r2SCAN on HSE06 geometries predicts that Mo on Ga's site in beta-Ga2O3 (C2/m) (charge +1, spin 1, on the Ga site with 6 O at a mean 2.00 Å, about C1 symmetry, nucleus: Ga with 6 O at 1.92 to 2.08 Å, 3.09 Å from the atom with the most spin) (remark: the isotropic part lacks core polarization; in a test radical the isotropic part was over 25% off the all-electron value) has a ⁶⁹Ga isotropic hyperfine coupling of 93.5 MHz and a b(⁶⁹Ga) (axial hf term, A∥ = a + 2b) of 1.63 MHz.
DD-PBE0 on HSE06 geometries predicts that Ga on As's site next to N on As's site in zinc-blende GaAs (F-43m) (charge -1, spin 1/2, about C1 symmetry, nucleus: Ga with 4 Ga at 2.38 to 2.50 Å, part of the defect and with the most spin) (remark: the isotropic part lacks core polarization) has a ⁶⁹Ga isotropic hyperfine coupling of -40.9 MHz and a b(⁶⁹Ga) (axial hf term, A∥ = a + 2b) of 71.6 MHz.
DD-PBE0 on HSE06 geometries predicts that interstitial Rh in wurtzite GaN (P63mc) (charge +1, spin 1, about C3v symmetry, nucleus: Ga with 4 N at 1.92 to 1.94 Å, 4.12 Å from the atom with the most spin, mean of 3 alike) (remark: the isotropic part lacks core polarization) has a ⁶⁹Ga isotropic hyperfine coupling of 83.1 MHz and a b(⁶⁹Ga) (axial hf term, A∥ = a + 2b) of 5.30 MHz.
r2SCAN on HSE06 geometries predicts that N substituting for P neighboring a vacancy on the P sublattice in 3C-gallium phosphide (charge 0, spin 1/2, about C1 symmetry, nucleus: Ga with 3 P at 2.38 to 2.48 Å, 3.94 Å from the atom with the most spin) (remark: this charge is never the stable one; the isotropic part lacks core polarization; in a test radical the isotropic part was over 25% off the all-electron value) has a ⁶⁹Ga isotropic hyperfine coupling of 521 MHz and a b(⁶⁹Ga) (axial hf term, A∥ = a + 2b) of 15.4 MHz.
DD-PBE0 on HSE06 geometries predicts that Ga on Zr's site in monoclinic ZrO2 (P21/c) (charge 0, spin 1/2, about C1 symmetry, nucleus: Ga with 6 O at 1.91 to 2.16 Å, part of the defect, 2.16 Å from the atom with the most spin) (remark: a lower, rearranged state exists; the isotropic part lacks core polarization) has a ⁶⁹Ga isotropic hyperfine coupling of -40.7 MHz and a b(⁶⁹Ga) (axial hf term, A∥ = a + 2b) of -0.70 MHz.
r2SCAN on HSE06 geometries predicts that Ga substituting for Si neighboring Ge substituting for Si in alpha-quartz silica (P3221) (charge +1, spin 1, about C1 symmetry, nucleus: Ga with 4 O at 1.73 to 1.95 Å, part of the defect, 1.95 Å from the atom with the most spin) (remark: the isotropic part lacks core polarization; in a test radical the isotropic part was over 25% off the all-electron value) has a ⁶⁹Ga isotropic hyperfine coupling of -72.2 MHz and a b(⁶⁹Ga) (axial hf term, A∥ = a + 2b) of 1.12 MHz.